At the r2SCAN level, TbLu$_3$C$_2$F$_2$ (R3m) (remark: 4f moments left out) shows a net spin moment of 0.00 Bohr magnetons per atom.
At the PBE level, LiSrNbS$_4$ (I$\bar{4}$) shows an enthalpy of formation of -1.34 eV atom⁻¹.
At the r2SCAN+rVV10 level, Tl6SnI10 (P-31c) shows a volume of 37.5 A^3/atom.
At the HSE06 level, KYTe2 (R-3m) shows a computed min. direct gap of 3.02 eV.
According to r2SCAN, ZrAs (P6$_3$/mmc) has an enthalpy of formation of -1.27 eV atom⁻¹.
According to PBE, CaNi$_2$B (P6$_2$22) has a mass per unit volume of 5.15 g/cm³, an E$_{hull}$ (compound itself excluded from the hull) of 80 meV atom⁻¹, an energy of cohesion of 4.68 eV atom⁻¹ and a density of states at the Fermi level of 0.56 per eV per atom.
At the r2SCAN level, Ce$_6$CoSi$_3$ (Immm) shows a volume of 24.5 A^3/atom.
At the r2SCAN level, LuCuZnAs$_2$ (P3m1) shows a G of 40.8 GPa and a Young's modulus (Y) of 106 GPa.
At the the learned potential PET-MAD, at its own relaxed structure and not DFT's level, MgThF$_6$ (Fm$\bar{3}$m) shows a MLFF-relaxed volume of 18.79 A^3/atom, a formation energy after relaxation with a machine-learned potential only of -4.168 eV atom⁻¹ and a ΔE$_{hull}$ from MLFF-only structural relaxation of 75 meV atom⁻¹.
At the r2SCAN level, TaVBe (Imma) shows a mass per unit volume of 10.00 g/cm³, an E$_{hull}$ (compound itself excluded from the hull) of 119 meV atom⁻¹, an energy of cohesion of 5.55 eV atom⁻¹ and a density of states at the Fermi level of 0.71 per eV per atom.
According to r2SCAN, Tl$_3$AsTe$_3$ (R3m) has a net spin moment of 0.00 Bohr magnetons per atom.
According to r2SCAN, Rb$_2$K$_2$O(O$_2$) (Cmmm) has a mass per unit volume of 2.68 g/cm³, an E$_{hull}$ (compound itself excluded from the hull) of 59 meV atom⁻¹ and an energy of cohesion of 2.76 eV atom⁻¹.
According to HSEsol, CsLuI$_4$ (I4$_1$/a) has a computed E$_g$ of 4.94 eV.
According to HSE06, RbAg$_3$Te$_2$ (C2/m) has a computed min. direct gap of 1.01 eV.
At the PBE level, SrZn2Sb2 (P-3m1) shows a net spin moment of 0.00 Bohr magnetons per atom.
According to r2SCAN, FeNiSi$_2$ (Fm$\bar{3}$m) (without spin polarization) has a mass per unit volume of 6.70 g/cm³, an energy of cohesion of 4.79 eV atom⁻¹ and a density of states at the Fermi level of 1.00 per eV per atom.
According to PBEsol, Sc$_5$Mg$_3$Rh$_2$Cd$_2$ (F$\bar{4}$3m) has a volume of 20.7 A^3/atom.
According to PBE, Ba$_2$MnCu$_3$Sb$_4$ (P$\bar{4}$m2) has a computed E$_g$ of 0.00 eV.
According to r2SCAN, Ba$_2$PuNbO$_6$ (C2/m) has a decomposition energy per O$_2$ released of 10.26 eV per molecule and a relative mass loss Δm/m$_0$ for the first O$_2$ release step of 5.7 %.
At the r2SCAN level, Ti3Nb2RhSn3 (P63/mcm) shows an enthalpy of formation of -0.38 eV atom⁻¹.
According to r2SCAN+D4, NSe2Br3 (P21/m) has a computed E$_g$ of 1.02 eV.
According to r2SCAN, Lu$_5$Mg$_{24}$ (I$\bar{4}$3m) has a mass per unit volume of 3.53 g/cm³, an E$_{hull}$ (compound itself excluded from the hull) of -3 meV atom⁻¹, an energy of cohesion of 2.19 eV atom⁻¹ and a density of states at the Fermi level of 0.60 per eV per atom.
According to PBE, LaPtIn (Pnma) has a net spin moment of 0.00 Bohr magnetons per atom.
At the PBE level, Y$_3$Se$_4$ (I$\bar{4}$3d) shows a net spin moment of 0.00 Bohr magnetons per atom.